Computed values

[DFT (LDA)] Ba2ScTaO6 (barium scandium tantalum oxide) [P4/mmm]: formation energy from the elements = -3.61 eV per atom
[DFT (r2SCAN)] RaMgSbH [P3m1]: formation energy from the elements = -0.85 eV per atom
[DFT-PBEsol] Ge3C [P3m1]: formation energy from the elements = 0.56 eV per atom
[GAM] VCr3S6 [R-3] (remark: not the ground state): formation energy from the elements = -0.51 eV per atom
[DFT (r2SCAN)] Mg6NPAs2 [Fm-3m]: formation energy from the elements = -0.65 eV per atom
[DFT (LDA)] Cr2B (chromium boride) [I4/mcm]: formation energy from the elements = -0.43 eV per atom
[DFT-PBEsol] Cu2HgBrCl2I [P1]: formation energy from the elements = -0.48 eV per atom
[DFT (LDA)] ordered Li0.5Na0.5NbS3 [Pmm2] (remark: doubtful: it includes the strain energy of another functional's geometry): formation energy from the elements = -0.95 eV per atom
[DFT (LDA)] Sc9Ni2Pd [Immm] (remark: doubtful: it includes the strain energy of another functional's geometry): formation energy from the elements = -0.28 eV per atom
[TM] BaRu2P2 [I4/mmm] (remark: doubtful: it includes the strain energy of another functional's geometry): formation energy from the elements = -0.95 eV per atom
[TPSS] HfS2 (hafnium sulfide) [Pca21] (remark: doubtful: it includes the strain energy of another functional's geometry): formation energy from the elements = -1.49 eV per atom
[DFT (LDA)] LaSn2 intermetallic [I41/amd]: formation energy from the elements = -0.56 eV per atom
[MS2] In4Al3P4As3 [R3m] (remark: doubtful: it includes the strain energy of another functional's geometry): formation energy from the elements = -0.39 eV per atom
[DFT (r2SCAN)] HgPtCl6 [C2/m] (remark: doubtful: it includes the strain energy of another functional's geometry): formation energy from the elements = -0.62 eV per atom
[DFT (r2SCAN)] ordered Mg1.5Hg0.5IrCu3 [R3m]: formation energy from the elements = -0.13 eV per atom
[DFT (LDA)] NiCuAs (nickel copper arsenide) [F-43m]: formation energy from the elements = -0.08 eV per atom
[PET-OMAD-S (machine-learned potential)] NbWS4 (niobium tungsten sulfide) [P2/m] (remark: doubtful: it includes the strain energy of another functional's geometry): formation energy from the elements = -0.82 eV per atom
[MACE-MPA-0+D3(BJ) (machine-learned potential)] YHBrI [P63mc]: formation energy from the elements = -1.67 eV per atom
[DFT-PBEsol] LaCuOS [Cmme]: formation energy from the elements = -2.08 eV per atom
[SevenNet-l3i5 (machine-learned potential)] KGaO2 (potassium gallium oxide) [P63/mmc]: formation energy from the elements = -1.66 eV per atom
[hybrid DFT (HSE06)] Ta6AlGe [Pm-3] (remark: doubtful: it includes the strain energy of another functional's geometry): formation energy from the elements = -0.20 eV per atom
[DFT (LDA)] ordered AlP0.75Sb0.25 [Pmm2]: formation energy from the elements = -0.45 eV per atom
[r2SCAN-L] YNi3Ga2 intermetallic [Cmmm] (remark: doubtful: it includes the strain energy of another functional's geometry): formation energy from the elements = -0.53 eV per atom
[SevenNet-l3i5 (machine-learned potential)] Au4Ag3 intermetallic [I4/mmm]: formation energy from the elements = -0.02 eV per atom
[r2SCAN+rVV10] Ca2LaTaO6 (calcium lanthanum tantalum oxide) [R-3]: formation energy from the elements = -3.40 eV per atom
[optB86b-vdW] Hf2SbS [R3m]: formation energy from the elements = -0.95 eV per atom
[RPA@r2SCAN] GaSc3N4 [R-3m]: formation energy from the elements = -1.60 eV per atom
[MACE-MPA-0 (machine-learned potential)] La2Rh4ZnGe3 (lanthanum rhodium zinc germanide) [P-4m2]: formation energy from the elements = -0.86 eV per atom
[DFT (r2SCAN)] V3FeO6 (vanadium iron oxide) [R3]: formation energy from the elements = -2.37 eV per atom
[SCAN+rVV10] Ti5V intermetallic [P-62m] (remark: doubtful: it includes the strain energy of another functional's geometry): formation energy from the elements = 0.08 eV per atom
[MS2] BaSc2S2Se2 [Cccm] (remark: doubtful: it includes the strain energy of another functional's geometry): formation energy from the elements = -1.89 eV per atom
[DFT-PBEsol] MgY2S3 (magnesium yttrium sulfide) [P-3m1]: formation energy from the elements = -1.91 eV per atom